First-principles data

DFT (r2SCAN) gives the (100) surface of FrCuO (space group Cmcm) (12.2 Å film) an ionization energy of 2.1 eV.
r²SCAN+rVV10 predicts that MgTi4N5 (space group Immm) has a formation energy per atom of -1.9 eV per atom.
vdW-DF-cx gives the KPF6(11-20) surface (space group R-3) (7.3 Å thick layer) a conduction band minimum below the vacuum level of 1.2 eV.
DFT-PBEsol gives a (10-10)-oriented film of BaGa5 (≈8-Å-thick layer) (remark: doubtful) a density of electronic states g(E) within roughly 0.2 eV on either side of the Fermi level of 0.300 states/eV per atom.
DFT (LDA) predicts that Zn_Sn (site 4 of 4) in Au2InSn3 (space group P-6m2) (1/18 substitution) (remark: doubtful: it includes the strain energy of another functional's geometry) has a substitution energy E_sub of 0.6 eV.
DFT (r2SCAN) predicts that neutral V_Na (site 3 of 3) in Na3MoO3F3 (space group R3) (30-atom cell, chemical potentials of the pure elements) has a defect formation enthalpy ΔH_f of 6.0 eV.
PET-OMat-S (machine-learned potential) gives CrIr3 (space group Pm-3m) an average volume per atom of 14 A^3/atom.
hybrid DFT (HSE06) gives the Cd2Zn3S3Se2(11-20) surface (space group R3m) (4.0 Å thick layer) a calculated VBM–CBM gap of 3.3 eV.
DFT-PBEsol predicts that a neutral O vacancy (site 6 of 6) in Ti3VO6 (space group Pm) (30-atom cell) has a mean outward relaxation of the nearest neighbours around the defect of 0.064 Å and a maximum atomic displacement in the host lattice of 0.137 Å.
hybrid DFT (HSE06) predicts that the TiRhPtAu(100) surface (space group I-4m2) (9.9 Å thick layer) has a density of electronic states g(E) within roughly 0.2 eV on either side of the Fermi level of 0.427 states/eV per atom.
SOGGA predicts that FeIr4Co3 (space group I4/mmm) has a density of electronic states g(E) within roughly 0.4 eV on either side of the Fermi level of 1.375 states/eV per atom, a degree of spin polarisation around E_F of -4.60 % and a largest local spin magnetic moment μ_spin of 2.380 μB.
rev-vdW-DF2 predicts that Pb_Al (next to 1 Au and 3 Ge) in CaAuAl4Ge2 (space group R-3m) (1/16 substitution) (remark: doubtful: it includes the strain energy of another functional's geometry) has a substitution energy E_sub of 1.4 eV.
PBEsol+D3(BJ) gives Zn_Ga (site 6 of 7) in Ga7P6As (space group R3m) (1/21 substitution) (remark: doubtful: it includes the strain energy of another functional's geometry) a substitution energy E_sub of 0.8 eV.
AM05 gives Hf3Se (space group I-4) (remark: doubtful: it includes the strain energy of another functional's geometry) a formation energy per atom of -0.6 eV per atom.
DFT-PBEsol predicts that neutral V_Co in RuIr3Co3 (space group P63/m) (supercell size: 28 atoms) has a mean outward relaxation of the nearest neighbours around the defect of -0.017 Å and a maximum atomic displacement in the host lattice of 0.050 Å.
HISS predicts that the La2PtPd(11-20) surface (space group R-3m) (6.3 Å thick layer) (remark: doubtful: it includes the strain energy of another functional's geometry) has a surface energy per unit area of 1.0 J/m².